Relaxed structures from a DFT study of Cu on Hf's site at the coherent twin boundary through the cations on (111) in HfN (Fm-3m)

They can include metastable forms and reference structures, such as a clean host or a free molecule. Learned potentials proposed many of the starting structures, and made any amorphous part.

A guest at one site (CuHf125N126), relaxed in r2SCAN:
252
Lattice="9.6 0 0 -4.8 8.3139 0 0 0 36.7369" pbc="T T T"
Cu 1.6 0.924 0.814
Hf 1.6 6.466 1.215
Hf 4.756 0.927 1.266
Hf 8.044 0.927 1.266
Hf 0.019 3.655 1.266
Hf 3.181 3.655 1.266
Hf 6.4 3.695 1.26
Hf -1.625 6.503 1.266
Hf 4.825 6.503 1.266
N 6.4 1.834 2.525
N -1.588 4.626 2.525
N 1.6 4.627 2.545
N 4.788 4.626 2.525
N 0.007 7.386 2.545
N 3.193 7.386 2.545
N -0.036 1.868 2.591
N 3.236 1.868 2.591
N -3.2 7.348 2.591
Hf 0.03 0.017 3.798
Hf 3.17 0.017 3.798
Hf 6.4 0.004 3.842
Hf 1.6 2.736 3.798
Hf -0.004 5.541 3.842
Hf 3.204 5.541 3.842
Hf 4.857 2.804 3.879
Hf 7.943 2.804 3.879
Hf 6.4 5.477 3.879
N 1.6 0.924 5.176
N 4.781 0.914 5.169
N 8.019 0.914 5.169
N 0.018 3.684 5.169
N 3.182 3.684 5.169
N 6.4 3.695 5.242
N -1.601 6.487 5.169
N 1.6 6.466 5.172
N 4.801 6.487 5.169
Hf -0.002 1.848 6.475
Hf 3.202 1.848 6.475
Hf 6.4 1.86 6.469
Hf -1.611 4.612 6.469
Hf 1.6 4.629 6.48
Hf 4.811 4.612 6.469
Hf -3.2 7.388 6.475
Hf 0.009 7.385 6.48
Hf 3.191 7.385 6.48
N 0.001 0.001 7.721
N 3.199 0.001 7.721
N 6.4 0.004 7.727
N -1.598 2.77 7.734
N 1.6 2.77 7.721
N 4.798 2.77 7.734
N -3.2 5.545 7.734
N -0.003 5.541 7.727
N 3.203 5.541 7.727
Hf 1.6 0.924 9.118
Hf 4.799 0.922 9.118
Hf 8.001 0.922 9.118
Hf 0.001 3.695 9.118
Hf 3.199 3.695 9.118
Hf 6.4 3.695 9.127
Hf -1.599 6.468 9.118
Hf 1.6 6.466 9.122
Hf 4.799 6.468 9.118
N -1.598 2.77 10.511
N 1.6 2.773 10.509
N 4.798 2.77 10.511
N -3.2 5.545 10.511
N 0.001 5.543 10.509
N 3.199 5.543 10.509
N -1.598 8.313 10.509
N 1.6 8.313 10.509
N 4.798 8.313 10.509
Hf 0.001 1.847 11.773
Hf 3.199 1.847 11.773
Hf 6.4 1.847 11.773
Hf -1.599 4.619 11.773
Hf 1.6 4.62 11.78
Hf 4.799 4.619 11.773
Hf -3.2 7.391 11.773
Hf 0.001 7.39 11.78
Hf 3.199 7.39 11.78
N 1.6 0.924 13.062
N 4.801 0.926 13.064
N 8 0.926 13.064
N -0.003 3.694 13.064
N 3.203 3.694 13.064
N 6.4 3.695 13.063
N -1.602 6.465 13.064
N 1.6 6.466 13.064
N 4.802 6.465 13.064
Hf 0 0 14.392
Hf 3.2 0 14.392
Hf -1.6 2.771 14.394
Hf 1.6 2.771 14.392
Hf 4.8 2.771 14.394
Hf -3.2 5.543 14.394
Hf 0.002 5.544 14.393
Hf 3.198 5.544 14.393
Hf 1.6 8.311 14.393
N 0 1.847 15.701
N 3.2 1.847 15.701
N 6.4 1.847 15.699
N -1.6 4.619 15.699
N 1.6 4.618 15.702
N 4.8 4.619 15.699
N -3.2 7.391 15.701
N -0.001 7.391 15.702
N 3.201 7.391 15.702
Hf 1.6 0.924 16.998
Hf 4.801 0.925 16.998
Hf 7.999 0.925 16.998
Hf -0.001 3.696 16.998
Hf 3.201 3.696 16.998
Hf 6.4 3.695 16.997
Hf -1.6 6.465 16.998
Hf 1.6 6.466 16.998
Hf 4.8 6.465 16.998
N 0 0 18.305
N 3.2 0 18.305
N -1.6 2.771 18.307
N 1.6 2.771 18.305
N 4.8 2.771 18.307
N -3.2 5.542 18.307
N 0.001 5.543 18.308
N 3.199 5.543 18.308
N 1.6 8.313 18.308
Hf 0.001 1.847 19.615
Hf 3.199 1.847 19.615
Hf 6.4 1.848 19.615
Hf -1.601 4.618 19.615
Hf 1.6 4.617 19.615
Hf 4.801 4.618 19.615
Hf -3.2 7.391 19.615
Hf -0.002 7.391 19.615
Hf 3.202 7.391 19.615
N 1.6 0.924 20.915
N 4.801 0.924 20.913
N 7.999 0.924 20.913
N 0 3.696 20.913
N 3.2 3.696 20.913
N 6.4 3.695 20.914
N -1.599 6.466 20.913
N 1.6 6.466 20.913
N 4.799 6.466 20.913
Hf 0 0 22.22
Hf 3.2 0 22.22
Hf 6.4 0 22.221
Hf -1.599 2.771 22.219
Hf 1.6 2.772 22.22
Hf 4.799 2.771 22.219
Hf -3.2 5.543 22.219
Hf 0 5.542 22.221
Hf 3.2 5.542 22.221
N 0 1.848 23.549
N 3.2 1.848 23.549
N 6.4 1.849 23.549
N -1.601 4.618 23.549
N 1.6 4.619 23.549
N 4.801 4.618 23.549
N -3.2 7.39 23.549
N 0 7.39 23.549
N 3.2 7.39 23.549
Hf 1.6 0.924 24.837
Hf 4.8 0.924 24.84
Hf 8 0.924 24.84
Hf 0 3.695 24.84
Hf 3.2 3.695 24.84
Hf 6.4 3.695 24.841
Hf -1.6 6.466 24.84
Hf 1.6 6.466 24.837
Hf 4.8 6.466 24.84
N 0 0 26.104
N 3.2 0 26.104
N -1.598 2.77 26.102
N 1.6 2.771 26.104
N 4.798 2.77 26.102
N -3.2 5.544 26.102
N 0.002 5.544 26.104
N 3.198 5.544 26.104
N 1.6 8.312 26.104
Hf 0 1.847 27.494
Hf 3.2 1.847 27.494
Hf 6.4 1.848 27.494
Hf -1.6 4.619 27.494
Hf 1.6 4.619 27.494
Hf 4.8 4.619 27.494
Hf -3.2 7.39 27.494
Hf 0 7.39 27.494
Hf 3.2 7.39 27.494
N 6.4 0.004 28.888
N 1.6 2.773 28.887
N 4.804 2.774 28.88
N 7.996 2.774 28.88
N -0.003 5.541 28.888
N 3.203 5.541 28.888
N 6.4 5.538 28.88
N -1.598 8.313 28.887
N 4.798 8.313 28.887
Hf 1.6 0.924 30.14
Hf 4.798 0.933 30.139
Hf 8.002 0.933 30.139
Hf -0.007 3.689 30.139
Hf 3.207 3.689 30.139
Hf -1.609 6.464 30.139
Hf 1.6 6.466 30.12
Hf 4.809 6.464 30.139
Hf 6.4 3.695 30.162
N 0.001 1.847 31.441
N 3.199 1.847 31.441
N 6.4 1.833 31.428
N -1.588 4.626 31.428
N 1.6 4.627 31.431
N 4.788 4.626 31.428
N -3.2 7.391 31.441
N 0.007 7.386 31.431
N 3.193 7.386 31.431
Hf 0.002 0.001 32.771
Hf 3.198 0.001 32.771
Hf 6.4 0.012 32.778
Hf 1.6 2.768 32.771
Hf 4.812 2.778 32.763
Hf 7.989 2.778 32.763
Hf -0.01 5.537 32.778
Hf 3.21 5.537 32.778
Hf 6.4 5.529 32.763
N 1.6 6.466 34.015
N 1.6 0.924 34.08
N 4.783 0.928 34.079
N 8.017 0.928 34.079
N 0.005 3.678 34.079
N 3.195 3.678 34.079
N 6.4 3.695 34.094
N -1.613 6.479 34.079
N 4.813 6.479 34.079
Hf 1.6 4.664 35.33
Hf 0.039 7.368 35.33
Hf 3.161 7.368 35.33
Hf 0.002 1.846 35.38
Hf 3.198 1.846 35.38
Hf 6.4 1.834 35.368
Hf -1.588 4.626 35.368
Hf 4.788 4.626 35.368
Hf -3.2 7.392 35.38
N 1.6 2.832 36.648
N -1.548 8.284 36.648
N 4.748 8.284 36.648
N 6.4 0.015 36.692
N 4.802 2.772 36.681
N 7.998 2.772 36.681
N -0.013 5.535 36.692
N 3.213 5.535 36.692
N 6.4 5.54 36.681
